Simulation summary

compound	space group	system	method	remark	result
cubic carbon	No. 227	interstitial N atom (N_i), in its lowest form at each charge	r2SCAN meta-GGA	-	defect relaxation volume in charge state +1 at E_F = E_VBM 10.0 Å^3; relaxation volume (charge state +1, electron reservoir at the CBM) 10.9 Å^3; minimum dE_f/dε over defect orientations for biaxial tensile strain in the (001) plane, q = +1, E_F at the VBM -742 meV/%; maximum dE_f/dε over defect orientations for biaxial tensile strain in the (001) plane, q = +1, E_F at the VBM -161 meV/%; strain derivative of the defect formation energy for uniaxial stress along [110] (tensile strain positive), charge state +1, E_F at the VBM, minimum over defect orientations -366 meV/%; maximum strain derivative of the defect formation energy over orientations, uniaxial tension along [110], charge state +1, Fermi level at the VBM -63 meV/%
initially clean Ag(111) after adsorption of 3.5 I atoms per nm²	-	removal of one surface atom as AgI(g), 0.86 nm² cell	r²SCAN+rVV10	not checked against measurements; an upper bound	energy required for removal at the least strongly held site found, any ligands being taken from the surface 3.93 eV
overall reaction MoBr4(g) + 2 Al(CH3)3(g) → Mo(s) + 2 Al(CH3)Br2(g) + 2 C2H6(g)	-	-	rev-vdW-DF2	this method missed its lab check, putting depositions too far uphill	reaction energy from total electronic energies -4.80 eV; free energy of reaction, ΔG_r, at 200 °C and a partial pressure of 1 bar for each gas -4.81 eV; free energy of reaction, ΔG_r, at 300 °C and a partial pressure of 1 bar for each gas -4.85 eV; free energy of reaction, ΔG_r, at 400 °C and a partial pressure of 1 bar for each gas -4.87 eV
amorphous In-Ga-Zn oxide (In:Ga:Zn = 3:1:1)	-	O atom (bonded to 2 In, 1 Ga and 1 Zn; 3.96 Å from the defect) at interstitial H (charge -1; as a hydroxyl; nearest metals In at 2.4 Å, In at 2.5 Å, In at 2.9 Å, Ga at 2.9 Å and Ga at 3.3 Å)	HSE06 on r²SCAN geometries	such values missed their lab check; a learned potential made the glass; metals trap two of the electrons, and in HSE06 such forms are almost never as stable as charge +1; the sign means little, as η is near 1	electric quadrupole coupling constant C_Q of the O-17 nucleus -1.28 MHz
amorphous InGaZnO4	-	O atom (bonded to 3 In and 1 Ga; 2.63 Å from the defect) at interstitial H (charge -1; as H on metal; nearest metals Ga at 1.6 Å, Ga at 2.6 Å, In at 2.7 Å, Zn at 2.9 Å and Ga at 3.0 Å)	r2SCAN meta-GGA	not checked against measurements; a learned potential made the glass; usually not the lowest form at this charge; without the cell's charged background, about 0.2 eV higher per unit of positive charge; with the core hole its sign may differ	O 1s binding energy shift without final-state effects, relative to the O average in the defect-free film 0.32 eV; change in the atom's initial-state O 1s binding energy on introducing the defect -0.05 eV
reaction CaH2(g) → CaH(g) + H(g)	-	-	PBE0-D3(BJ)//ωB97X-D3(BJ)	not checked against measurements	bond dissociation energy (BDE) at 0 K 2.37 eV
BaTiO3 crystallized in a perovskite lattice	-	(001) film at -2% biaxial strain, space group P4mm, pseudocubic axes a ≤ b	PBEsol on r²SCAN+rVV10 geometries	not checked against measurements	average a-axis dynamical effective charge of barium 2.75 e; mean barium dynamical effective charge along the b axis 2.75 e; mean Ba Born charge Z* parallel to the c axis 2.89 e; average a-axis dynamical effective charge of titanium 6.97 e; mean titanium dynamical effective charge along the b axis 6.97 e; mean Ti Born charge Z* parallel to the c axis 5.17 e
OH-terminated m-HfO2(-111) (terminal OH: 2.3 nm⁻², bridging OH: 2.3 nm⁻²)	-	O atom (in C8H8O2Ru; bonded to C, and to Hf of the surface) of the adsorbed product of the step Ru(chd)(CO)3 → Ru(chd)(CO)2* + CO (chd = 1,3-cyclohexadiene), coverage 0.76 per nm²	r²SCAN on r²SCAN+rVV10 geometries	the product may have lower forms	O Bader charge (ground state) -1.24 e; final-state Bader charge of O, including the core-hole charge -0.75 e; Bader electrons gained by the adsorbate upon core-hole creation (overestimates the charge transfer) 0.15
amorphous multicomponent oxide with In, Ga and Zn cations in a mole ratio of 2:1:1	-	O atom (bonded to 1 In and 3 Zn; 3.30 Å from the defect) at an O vacancy (charge +2; the missing O was bonded to 1 In, 1 Ga and 2 Zn; nearest metals Zn at 1.9 Å, Ga at 2.0 Å, In at 2.0 Å, Zn at 2.7 Å and Zn at 3.7 Å)	r2SCAN meta-GGA	not checked against measurements; a learned potential made the glass; includes a lasting rearrangement of the glass; without the cell's charged background, about 0.2 eV higher per unit of positive charge; with the core hole its sign may differ	O 1s binding energy shift without final-state effects, relative to the O average in the defect-free film 0.24 eV; change in the atom's initial-state O 1s binding energy on introducing the defect 0.15 eV
reaction Ti(N(CH3)2)2* → Ti(CH3NCH2)(N(CH3)2)* + H* on Al-terminated γ-TiAl(110)	-	-	RPBE//rev-vdW-DF2	may include the slab's own magnetism; the barrier may be too low, as DFT didn't follow the whole path	activation energy from the adsorbed reactant 0.59 eV
reaction cyclo[CH(SiH2)CHCHCHCH]* → cyclo[CH(SiH)CHCHCHCH]* + H* on Si-terminated TiSi(210) (axes b < c < a)	-	-	harmonic transition-state theory on rev-vdW-DF2	this method missed its lab check on barriers	200 °C forward rate constant, log10(k/s⁻¹) 10.9; 300 °C forward rate constant, log10(k/s⁻¹) 11.3; 400 °C forward rate constant, log10(k/s⁻¹) 11.7; common logarithm of the rate constant of the back reaction in s⁻¹ per site, at 300 °C and unit coverages 11.4
Ge(100)-(2×1) with coadsorbed OH and H (one pair per dimer, all OH along one edge of the dimer row)	-	band of the torsion of OH bonded to Ge (one mode per cell) at the reacting site after the step O-H* + HfCl4 → O-HfCl3* + HCl, 1.3 nm² cell	rev-vdW-DF2	not checked against measurements; the product may have lower forms	infrared intensity I_⊥ (per cell, field perpendicular to the surface plane) 3.0 km/mol
the reaction Ni(iPr-dad)2(g) + Si2H6(g) → NiSi2(s) + 4 CH3C(CH2)NH2(g) + 2 C2H4(g) + H2(g)	-	iPr-dad: 1,4-diisopropyl-1,4-diazabutadiene	ωB97M(2) with measured sublimation enthalpies and rev-vdW-DF2's formation energy of the solid	the same calculation in ωB97M-V missed its lab check	change in enthalpy on reaction, ΔH, at 298 K 0.17 eV
adsorbate-free Cu (111) facet	-	C atom (in C6H16NSi; bonded to 3 H and C; one of 4 alike) of reacted SiH3(NiPr2) (split into C6H16NSi (on Cu) and H (on Cu)), coverage 1.14 per nm²	r²SCAN ΔSCF on r²SCAN+rVV10 geometries	its lab check passed, but had no case like this; other products may be lower; the hole is probably overscreened in this small cell; a charge-transfer final state, so the main line may lie higher	C 1s binding energy (referenced to the Fermi level, calibrated to one measured line) 285.36 eV
hexagonal yttrium	No. 194	1/3[1-100](0001) slip	r2SCAN meta-GGA	-	length of the slip vector, b 2.126 Å
amorphous WO3 with 4.1 OH per nm² (a model of tungsten's native oxide)	-	RuO4 adsorbed, 1.46 nm² cell	transition-state theory on ωB97M-V//r²SCAN+rVV10	not checked against measurements; one patch of a glass that a learned potential made	activation energy of non-dissociative desorption at 250 °C (Arrhenius) 0.53 eV; log10 of the molecular desorption rate constant in s⁻¹ at 150 °C 9.3; log10 of the molecular desorption rate constant in s⁻¹ at 250 °C 10.5; log10 of the molecular desorption rate constant in s⁻¹ at 350 °C 11.3; log10 of the molecular desorption rate constant in s⁻¹ at 450 °C 11.9
isolated slab with 6 metal-atom layers built from bulk P21/c HfO2 in the (-111) orientation	-	bare, doped with 1 La for Hf and 1 interstitial H per 44 Å² cell, dopants in the second cation layer	r²SCAN on r²SCAN+rVV10 geometries	the same calculation in r2SCAN+rVV10 missed its lab check	seg. energy w.r.t. mid-film (negative means favorable) -0.098 eV per La
FE PbTiO3 (tetragonal, P4mm, (001) orientation) between the Co-terminated faces of two CoAl(001) electrodes shorted together	-	17 cation planes thick, ending in PbO, CsCl-type CoAl strained to fit the film, abrupt single-domain model	RPBE on r²SCAN+rVV10 geometries	the same calculation in HSE06 missed its lab check; sensitive to spin; carriers spilled into the film in r2SCAN+rVV10, so barriers and fields reflect a pinned band edge, not the interface	E_C − E_F at the interface that the polarisation points away from 0.57 eV; Schottky barrier for electrons Φ_Bn (P toward the contact) -0.18 eV; Φ_p (P pointing away from the interface) 1.19 eV; hole SBH at the interface on the head side of the polarization vector 1.94 eV
gaseous Zn2(S2CNEt2)2(Et)2	-	from the crystal with space group P21/c, 2 formula units per primitive cell	rev-vdW-DF2	-	dipole moment μ 0.00 D; lowest harmonic vibrational frequency 11 cm^-1; average zinc–sulfur bond length 2.476 Å; average zinc–carbon bond length 1.975 Å
oxygen vacancy (V_O) in the vicinity of the Al2O3/Si(001) interface	-	0.2 Å into the amorphous Al2O3 from interface 1, the upper (001) face of Si against Al2O3, total charge +1, reaction: H in the O vacancy → the vacancy + H on a nearby anion	HSE06 hybrid DFT	one path at one site in one model; not checked against measurements	total-energy change from initial to final state -0.01 eV
dissociative electron capture by LaH2(NH2) in the gas phase giving LaH2 + NH2⁻	-	-	B2GP-PLYP-D3(BJ)//ωB97X-D3(BJ)	not checked against measurements	thermodynamic energy threshold E_thr at 0 K 3.50 eV
TiN(100) (clean surface)	-	reaction Hf(OiPr)4 → C12H27HfO4* + H* (by C-H scission, with the H going to the surface's N; Hf(OiPr)4 = tetraisopropoxohafnium), 1.78 nm² cell	r²SCAN+rVV10	-	Bader atomic charge of the Ti atom taking part in the reaction, at the transition state 1.86 e; Bader atomic charge of the N atom taking part in the reaction, at the transition state -1.71 e; Bader atomic charge of the C atom taking part in the reaction, at the transition state -0.36 e; Bader atomic charge of the H atom taking part in the reaction, at the transition state 0.36 e
a-SiO2 slab with 4.1 surface OH per nm²	-	reaction [C4H9O3P]H* + RuCp2 → [C4H9O3P]Ru(C5H5)* + CpH (RuCp2 = bis(cyclopentadienyl)ruthenium) at a full inhibitor layer of butylphosphonic acid (bound by BuPO3H2 + OH* → PC4H10O3* + H2O; 3.4 per nm²), less one molecule per cell,, 1.45 nm² cell, gas at 10 Pa	transition-state theory on r²SCAN+rVV10	not checked against measurements; one patch of a glass that a learned potential made; the slab has a lower form; with estimated vibrations	Arrhenius activation energy of the reaction from the adsorbed state at 250 °C 2.06 eV; log10 of the prefactor of the reaction from the adsorbed state in s⁻¹ at 250 °C 11.6; log10 of the first-order rate constant for reaction of the adsorbed species, in s⁻¹, at 250 °C -8.3; log10 k_r (reverse reaction, k_r in s⁻¹) at 250 °C 1.4; E_A (Arrhenius) for volatile product desorption at 250 °C 1.60 eV; log10 of the prefactor of desorption of the gaseous product in s⁻¹ at 250 °C 18.0
bare TiN(100) versus amorphous SiO2 with 4.1 OH per nm²	-	initial uptake of bis(cyclopentadienyl)ruthenium after the inhibitor butylphosphonic acid (100 Pa; a full layer wherever it stays), precursor at 10 Pa	transition-state theory on r²SCAN+rVV10 (no better than guessing on published processes)	this method missed its lab check on sticking probabilities; first steps on ideal surfaces, not a film's selectivity; one patch of a glass that a learned potential made; the slab has a lower form; this approach missed its lab check on selectivity; uptake on TiN(100) may be too low	orders of magnitude in uptake-rate ratio, TiN(100) over SiO2, at 150 °C -78.9; orders of magnitude in uptake-rate ratio, TiN(100) over SiO2, at 250 °C -63.6; orders of magnitude in uptake-rate ratio, TiN(100) over SiO2, at 350 °C -53.2
gas-phase dissociation InMe(SiH3) → InMe + SiH3	-	-	CCSD(T)//ωB97X-D3(BJ)	not checked against measurements	bond dissociation energy (BDE) at 0 K 1.01 eV
cubic nickel beryllide	No. 221	-	HSE06 hybrid DFT	not checked against measurements; the lattice has imaginary phonons at 295 K in one or more functionals	total Fermi surface area, summed over both spins 33.9 Å⁻²; ⟨v_F⟩ 9.14 ×10⁵ m/s; DOS at E_F 0.285 states/(eV atom)
Rb2Au3	Immm	r2SCAN structure, axes a < b < c	LAK + Boltzmann transport with a constant mean free path	the same calculation in r2SCAN missed its lab check; so anisotropic that a polycrystal's value can lie far from the mean	apparent carrier concentration from the magnitude of the mean Hall coefficient at 295 K 1.44 ×10²² cm⁻³; μ_H(295 K) per nm of mean free path 1.40 cm²/(V s)
Pt3Ga	P4/mbm	r2SCAN structure	DFT (PBEsol)	-	⟨v_F⟩ 3.68 ×10⁵ m/s
the aqueous cleavage of the Si-N bond of Si(OH)3-NH2 (a cluster model of silicon nitride) by NH2OH (by its O)	-	3 further explicit waters, etchant at 1 mol/L, associative path	r²SCAN-D4/SMD//B3LYP-D4	this method missed its lab check; the change with temperature is unreliable; ωB97M-V's Si-N barriers are far below those from measured etch rates	log10 of the per-bond transition state theory rate in s⁻¹ at 80 °C in 1 M etchant 5.8
polar orthorhombic (Pca21) HfO2 with Y on 3.12% of the cation sites and Ta on 3.12% of the cation sites	-	stress-free, one quasi-random Hf30YTaO64 cell, uniform polarization reversal with oxygen crossing the cation planes, through Pbcm	r²SCAN+rVV10	-	volume per cation at the transition state 32.40 Å^3; calculated bandgap (at the transition state) 4.3 eV
Ge-terminated Si(001)-(2×1), clean apart from the reaction site, with Ge as the top atomic layer	-	reaction SiHCl* → SiCl* + H* (decomposition of an adsorbed fragment; the group's H moves to a surface Ge atom that is bonded to its site) bridging neighbouring atoms of two dimers in one row (Ge and Ge), 2.36 nm² cell	transition-state theory on rev-vdW-DF2//r²SCAN+rVV10	r2SCAN+rVV10 missed its lab check on barriers; a state with two lone dangling bonds may have a lower, spin-polarized form	log10 k (s⁻¹) for barrier crossing from the initial state of the path, 400 °C 7.0; log10 k (s⁻¹) for barrier crossing from the initial state of the path, 600 °C 8.5; log10 k (s⁻¹) for barrier crossing from the initial state of the path, 800 °C 9.4; log10 k (s⁻¹) for barrier crossing from the initial state of the path, 1000 °C 10.1
N dopant at the O site of amorphous In-Zn-O with cation ratio In:Zn = 2:1	-	-	HISS	a learned potential made the glass; not checked against measurements, and a related check on crystals missed	standard deviation over sites of the Fermi level at which charge states +1 and -1 have equal formation energy 0.30 eV; standard deviation over sites of the (+1/-1) transition level above the valence band maximum 0.29 eV